PBEsol predicts that SrHgSn (space group Cmc21) has an electronic density of states near the Fermi level (within about 0.4 eV) of 0.176 states/eV per atom.
HSE03 predicts that SrRhPF (space group P4/nmm) has an electronic density of states near the Fermi level (within about 0.4 eV) of 0.382 states/eV per atom.
HISS predicts that a Ba_Sr^{0} center (12-fold site) in BaSr2Zn (space group P4mm) (cell size N_atoms = 32) has an electronic density of states near the Fermi level (within about 0.4 eV) of 0.880 states/eV per atom.
PBEsol gives Au2GaTe3 (space group Cc) an electronic density of states near the Fermi level (within about 0.4 eV) of 0.377 states/eV per atom, a G_Hill of 15.26 GPa, a Young's modulus E in the Hill approximation of 42.13 GPa, a Poisson's ratio from the Hill-averaged bulk and shear moduli of 0.380, a longitudinal sound velocity vl (polycrystalline) of 3.147 km/s and a transverse wave speed cT in a polycrystalline solid of 1.383 km/s.